Calculated properties

trigonal magnesium zinc sulfide MgZn2S3 [P3m1, No. 156], (0001) in-plane biaxial strain of +1% / DD-r2SCANH / calculated bandgap energy: 4.07 eV
Sc2Sn [P63/mmc], on the lattice of Ti2Sn / MS0 / density of states within about 0.2 eV of the Fermi energy: 1.176 states/eV per atom